compound; symmetry; system; method; remark; result
ZnInGa; -; (001) thin film, ≈12-Å-thick layer with the outermost Ga substituted by Pb, indices in the ordered crystal's lattice basis; DFT-PBEsol; -; E_vac − EF 3.86 eV
PdNb2Se6; No. 12; neutral selenium vacancy (site 3 of 3), 27-atom simulation cell; hybrid DFT (HSE06); -; electronic DOS in a window of about ±0.4 eV centered on the Fermi energy 0.243 states/eV per atom
6H-SiC; No. 186; substitutional sulfur impurity at the carbon site (site 1 of 3), on 1 of 24 sublattice sites; DFT (r2SCAN); -; theoretical E_gap (HOMO-LUMO) 0.402 eV
ScSCl; No. 59; two-dimensional structure, thickness of 2 layers; r²SCAN+D3(BJ); doubtful; me* 1.28 m_0
CeRuSn; No. 12; (010) facet, film 7.1 angstroms in thickness; hybrid DFT (HSE06); -; electronic DOS in a window of about ±0.2 eV centered on the Fermi energy 0.606 states/eV per atom
Ni5GaSe2; No. 139; two-dimensional structure, 1 monolayer; DFT (r2SCAN); -; theoretical VBM–CBM gap 0.00 eV
TaPt; No. 63; (110) facet, film 8.1 angstroms in thickness; N12; doubtful: it includes the strain energy of another functional's geometry; surface energy σ 2.34 J/m2
U2SbN2; No. 139; (100) facet, film 5.7 angstroms in thickness; DFT (r2SCAN); -; theoretical VBM–CBM gap 0.00 eV
NiAu2; C2/m; (001) surface, 13.4 Å film; EAM (force field); -; surface energy σ 1.12 J/m2
Fe2C; -; (010) film, about 10 Å thick, with Ni for the outermost Fe; DFT-PBEsol; -; "electronic DOS in a window of about ±0.2 eV centered on the Fermi energy 0.887 states/eV per atom; spin polarization ratio near the Fermi energy -30.22 %; largest local magnetic moment (spin contribution) 2.048 μ_B"
NbPtSi; No. 62; (110) facet, film 4.9 angstroms in thickness; DFT (r2SCAN); -; E_vac − EF 4.76 eV
Y2C3N6; No. 167; substitutional strontium impurity at the yttrium site, on 1 of 8 sublattice sites; hybrid DFT (HSE06); doubtful: the cell isn't fully relaxed; "theoretical maximum bandgap in the neighbourhood of the Fermi energy 4.691 eV; theoretical E_gap (HOMO-LUMO) 0.296 eV; total spin moment per cell 1 μ_B; largest local magnetic moment (spin contribution) 0.090 μ_B"
Ca2NiC2; No. 164; neutral carbon vacancy, 30-atom simulation cell, with respect to the elemental phases; DFT (r2SCAN); doubtful; defect formation energy 1.80 eV
SnGeTe3; No. 46; -; DFT-PBEsol; -; "electronic DOS in a window of about ±0.2 eV centered on the Fermi energy 0.400 states/eV per atom; shear modulus (VRH average) 14.99 GPa; Young's modulus (Voigt–Reuss–Hill average) 38.55 GPa; isotropic Poisson ratio (VRH) 0.286; speed of sound (longitudinal, polycrystalline) 2.850 km s⁻¹; transverse acoustic velocity vT in polycrystalline form 1.560 km s⁻¹"
La6SiP2S3; No. 12; neutral interstitial silicon, 36-atom simulation cell, with respect to the elemental phases; PET-OMAD-S (machine-learned potential); -; defect formation energy 0.30 eV
AgAl7; Fm-3m; -; DFT-PBEsol; -; electronic DOS in a window of about ±0.4 eV centered on the Fermi energy 0.365 states/eV per atom
SrMgGe; No. 62; (100) facet, film 15.5 angstroms in thickness; SevenNet-0+D3(BJ) (machine-learned potential); -; surface energy σ 0.96 J/m2
Cd3MgS4; No. 8; -; DFT-PBEsol; -; me* 0.15 m_0
Mo4RuRh7Co4; No. 42; -; hybrid DFT (HSE06); -; ΔEf 0.09 eV atom⁻¹
BaGa4O7; No. 31; -; GW (G₀W₀@r²SCAN); -; "theoretical maximum bandgap in the neighbourhood of the Fermi energy 4.975 eV; theoretical E_gap (HOMO-LUMO) 4.975 eV"
HfZr3S6; No. 12; -; DFT-PBEsol; -; mean atomic volume 19.5 Å3/atom
NbMo3S2Se6; P-6m2; As substituting for Se (site 3 of 3), 1 in 18; HSE06+D3(BJ); -; electronic DOS in a window of about ±0.4 eV centered on the Fermi energy 0.259 states/eV per atom
RhCo2Ni2Al5; P4/mmm; (110) surface, 6.1 Å film; hybrid DFT (HSE06); doubtful: it includes the strain energy of another functional's geometry; surface energy σ 1.94 J/m2
Mo3RuIrPt; No. 38; neutral ruthenium vacancy (site 2 of 2), 36-atom simulation cell; DFT-PBEsol; -; electronic DOS in a window of about ±0.4 eV centered on the Fermi energy 0.863 states/eV per atom